Computed values

Calculations on the Ir_Ti defect in rutile titanium dioxide (charge +2, spin 3/2, about D2h symmetry, nucleus: Ti with 6 O at 1.86 to 2.06 Å, 3.06 Å from the atom with the most spin, mean of 2 alike) with DD-PBE0 on HSE06 geometries yield a net spin on the atom (in its Voronoi cell) of 0.003 electrons.
With r2SCAN+rVV10, we obtain for the band of the antisymmetric C-H stretch of CH2 bonded to C and N (the lower in wavenumber of 2 such; one mode per cell) at the reacting site before the step O-H* + (O)2Hf(NEtMe)2* → (O)3Hf(NEtMe)* + HNEtMe (earlier: Hf(NEtMe)4 binds at O-H and loses NEtMe as HNEtMe, then the grafted group loses NEtMe as HNEtMe to another O-H) on amorphous SiO2 with 4.1 OH per nm² (1.5 nm² cell) (remark: such values missed their lab check in r2SCAN+rVV10; one small patch, and a learned potential made the glass) a harmonic wavenumber of 2964 cm-1, an anharmonic wavenumber (Morse estimate) of 2826 cm-1 and a harmonic wavenumber with D in place of H of 2198 cm-1.
With r2SCAN meta-GGA, we obtain for Sr on Hf's site next to interstitial H in HfO2 [Pca21] (charge -1, C1 symmetry, atom: the defect's H, with 1 O, 1 Sr and 1 Hf as neighbours) (remark: the structure may be metastable in r2SCAN) a distance H···O (to the nearest acceptor that the O-H faces) of 2.08 Å, a distance O···O (to the nearest acceptor that the O-H faces) of 2.93 Å and an angle O-H···O (to the nearest acceptor that the O-H faces) of 146 degrees.
With HSE06 hybrid DFT, we obtain for Be_Ga-Sn_Ga in β-gallium oxide (charge +1, spin 1/2, on the Ga site with 4 O at a mean 1.84 Å and the Ga site with 6 O at a mean 2.00 Å, about Cs symmetry, nucleus: Sn with 6 O at 2.02 to 2.09 Å, part of the defect, 3.58 Å from the atom with the most spin) a net spin on the atom (in its Voronoi cell) of 0.000 electrons.
With PBE0-D3(BJ)//ωB97X-D3(BJ), we obtain for the reactant-side complex (gas-phase oxidative addition, RuCl2(CO)2 + CH3CH2I → Ru(C2H5)Cl2I(CO)2) (spin multiplicity 1) (remark: not checked against measurements) an enthalpy at 298 K relative to the separated reactants of -95.5 kJ/mol.
Calculations on Ti diffusion along the (11-23)[1-100] symmetric tilt grain boundary in hcp Ru with RPBE (remark: the same calculation in r2SCAN missed its lab check) yield a segregation energy from its most stable site in bulk Ru (negative if bound) of -0.78 eV.
With DFT (PBEsol), we obtain for the Re cluster of 3 atoms on β-Si3N4(10-10) carrying 4.5 NH2/nm² and 4.5 NH/nm² (lowest total energy among the structures sampled, no cluster-surface reaction) (remark: the same calculation in r2SCAN+rVV10 missed its lab check; may include a change of the surface itself; rests on an intact structure that is metastable against reacting with the surface) a binding energy per atom against isolated adatoms (positive if bound) of 3.61 eV, an energy to detach one atom as an isolated adatom of 5.09 eV, an energy per atom relative to the bulk metal of 4.50 eV and a binding energy per atom against free atoms (positive if bound) of 4.29 eV.
With DD-RSH-CAM, we obtain for the Ag_Ga defect in luzonite Ga3AlAs4 (ordered phase of the alloy) a distance from the Ag atom to its nearest neighbour, As (charge +1) of 2.58 Å, a displacement of the Ag atom from the lattice site (charge +1) of 0.01 Å, a distance from the Ag atom to its nearest neighbour, As (charge 0) of 2.52 Å, a displacement of the Ag atom from the lattice site (charge 0) of 0.07 Å, a distance from the Ag atom to its nearest neighbour, As (charge -1) of 2.52 Å and a displacement of the Ag atom from the lattice site (charge -1) of 0.01 Å.
Calculations on the Cr_Si defect in 3C-silicon carbide (3C polytype, charge +1, spin 1/2, about D2d symmetry, nucleus: Si with 4 C at 1.88 to 1.92 Å, 3.09 Å from the atom with the most spin, mean of 4 alike) with HSE06 hybrid DFT yield a net spin on the atom (in its Voronoi cell) of -0.003 electrons, a net p spin on the atom (in its PAW sphere) of -0.002 electrons and a net d spin on the atom (in its PAW sphere) of -0.001 electrons.
Calculations on the band of the skeletal bend at CH bonded to two C and Rh (mixed with the antisymmetric Rh-C stretch of CH bonded to two C and Rh; Rh-C stretch of CH bonded to two C and Rh; the 3rd highest in wavenumber of 3 such; one mode per cell) at the reacting site before the step C5H5* + H* → CpH (earlier: CpH dissociates at a bond to H) on clean Rh(111) (computational cell 1.0 nm² in area) with DFT (PBEsol) (remark: such values missed their lab check in r2SCAN+rVV10) yield a harmonic wavenumber of 409 cm-1.
Calculations on the reaction Si2H6* + Cl* → SiH3SiH2* + HCl* on Si-terminated CoSi2(111) precovered with 9.0 Cl per nm² (1.12 nm² cell) with harmonic transition-state theory on optB88-vdW//rev-vdW-DF2 (remark: the same calculation in rev-vdW-DF2 missed its lab check on clean surfaces' barriers; the surface itself rearranges; the layer rearranges into a higher form than its reference, and a lower one may exist; an adsorbed state may be short-lived; the barrier may be too high, as the path starts above the reactants' lowest state; may include a further rebuilding of the surface) yield a log10 of the backward rate constant in s⁻¹ (300 °C, per site at unit coverages) of -0.9.
Calculations on Si self-diffusion along the Σ19 (331)[1-10] symmetric tilt grain boundary in diamond-cubic Si (defect charge 0) with HSE06 hybrid DFT (remark: not checked against measurements; not relaxed in its magnetic state) yield a migration barrier of the Si vacancy (along [1-10]) of 1.24 eV and a migration barrier of the Si vacancy (along [11-6]) of 1.84 eV.
With r2SCAN meta-GGA, we obtain for cleavage through a sheet of Se on N sites in the (10-10) plane of AlN [P63mc] (wurtzite structure, 1.62 Se per nm² or 1 per 4 primitive cells of the plane, neutral cell, cut between atomic planes 1.79 Å apart, with Al and N outermost on both sides, with Se on the relaxed surface after cleaving) (remark: may depend on the slab's thickness; on a k-mesh that may miss the band edges) a computed band gap of the slab (with its surface states) of 1.00 eV.
With transition-state theory on r2SCAN+rVV10, we obtain for a carbon adatom on aluminum (110) (remark: this method missed its lab check on barriers; the prefactor is assumed, and may be tenfold off) a rate per path of hopping in the easiest direction (25 °C) of 800 s⁻¹, a rate per path of hopping in the easiest direction (100 °C) of 98000 s⁻¹, a rate per path of hopping in the easiest direction (250 °C) of 2.5e+07 s⁻¹ and a rate per path of hopping in the easiest direction (400 °C) of 5.8e+08 s⁻¹.
Calculations on the gas-phase dissociative ionization e⁻ + ZrCl(NMe2)2 → ZrCl(NMe2) + NMe2⁺ (rearranged) + 2 e⁻ with B2GP-PLYP-D3(BJ)//ωB97X-D3(BJ) (remark: not checked against measurements; a ground state's spin is unsure) yield a thermochemical threshold energy at 0 K of 9.87 eV.
With PBE0-D3(BJ)//ωB97X-D3(BJ), we obtain for the protonolysis channel of the gas-phase TiI4 + CH3C(O)OH reaction leading to Ti(CH3C(O)O)I3 + HI (remark: the same calculation in ωB97M-V missed its lab check on activation energies) an activation enthalpy at 298 K (from separated reactants, singlet path) of 13.6 kJ/mol.
Calculations on gaseous SnH3(NiPr2) (name: (diisopropylamido)trihydridotin) with binary-encounter-Bethe (BEB) theory on G0W0 levels//ωB97X-D3(BJ) (remark: this method missed its lab check) yield a peak total electron-impact ionization cross section of 25.6 Å².
Calculations on the metathesis reaction SiBr4 + GeH4 → SiHBr3 + GeH3Br in the gas phase with transition-state theory with Eckart tunneling on CCSD(T)//ωB97X-D3(BJ) (remark: not checked against measurements; its basis overbinds saddles with such heavy atoms, so the barrier is probably too low) yield a log10 of the rate constant in cm³ molecule⁻¹ s⁻¹ (100 °C, high-pressure limit) of -40.9, a log10 of the rate constant in cm³ molecule⁻¹ s⁻¹ (200 °C, high-pressure limit) of -35.0, a log10 of the rate constant in cm³ molecule⁻¹ s⁻¹ (300 °C, high-pressure limit) of -31.2 and a log10 of the rate constant in cm³ molecule⁻¹ s⁻¹ (400 °C, high-pressure limit) of -28.4.
Calculations on an O atom (bonded to 1 In, 2 Ga and 1 Zn; to 1 In, 1 Ga and 1 Zn without the defect; 3.21 Å from the defect) at an O vacancy with one H 4.2 Å away (charge -1; as H on metal; the missing O was bonded to 1 In and 3 Zn; the metals nearest to the vacant site are Ga at 1.5 Å, In at 1.8 Å, Zn at 2.5 Å, Zn at 2.6 Å and Zn at 3.3 Å) in non-crystalline In–Ga–Zn oxide with [In]:[Ga]:[Zn] = 1:1:4 with LAK on r2SCAN geometries (remark: such values missed their lab check; a learned potential made the glass; metals trap two of the electrons, and in HSE06 such forms are almost never as stable as charge +1) yield a quadrupole coupling C_Q of ¹⁷O of 3.00 MHz.
With r2SCAN meta-GGA, we obtain for Sc_Ga-Si_Ga in GaN (gallium nitride) (charge +1, C1 symmetry, local vibrational mode: the 3rd highest of 7, mainly a stretch of N-Si) (remark: may lie within the host's longitudinal optical band) a share of the mode's kinetic energy (on an N 1.78 Å from the defect's Si) of 0.56, a share of the mode's kinetic energy (on the defect's Si) of 0.14, a share of the mode's kinetic energy (on an N 1.79 Å from the defect's Si) of 0.04 and a share of the mode's kinetic energy (on an N 1.77 Å from the defect's Si) of 0.03.
With DFT (PBEsol), we obtain for the (30-32) surface of Co [P63/mmc] (unreconstructed, terrace ending in a close pair of planes, vicinal to (10-11), lowest-energy edge termination in PBEsol, whose least coordinated atom is Co with 8 neighbours) (remark: not checked against measurements) a surface energy of 2.87 J/m2. Experiment gives Co (Fm-3m) a mean surface energy of 1.95 J/m² (solid at melting point).
Calculations on Al_Zr-W_Hf in HfZrO4 (HZO) [Pc] (polar orthorhombic phase, Hf and Zr in alternate (001) planes, charge -2, spin 3/2, about C1 symmetry, nucleus: Al with 6 O at 1.87 to 2.08 Å, part of the defect, 3.62 Å from the atom with the most spin) with PBEsol on HSE06 geometries yield a quadrupole coupling eQVzz/h of ²⁷Al of -3.52 MHz and a net spin on the atom (in its Voronoi cell) of 0.012 electrons.
With r2SCAN-D4 on a saddle from the learned potential OrbMol-v2, we obtain for the gas-phase oxidative addition TaHCp2 + PH3 → TaH2(PH2)Cp2 (remark: not checked against measurements; DFT didn't confirm this saddle; strong spin-orbit coupling is left out) a transition-state electronic energy relative to the separated reactants (triplet path) of 139.7 kJ/mol.
Calculations on the deposition of solid W by W(CH3)6(g) + NH3(g) → W(s) + HCN(g) + 5 CH4(g) with optB88-vdW//rev-vdW-DF2 (remark: this method missed its lab check, putting depositions too far uphill) yield an electronic reaction energy of -3.91 eV, a reaction free energy with each gas at 1 bar (200 °C) of -6.52 eV, a reaction free energy with each gas at 1 bar (300 °C) of -7.03 eV and a reaction free energy with each gas at 1 bar (400 °C) of -7.52 eV.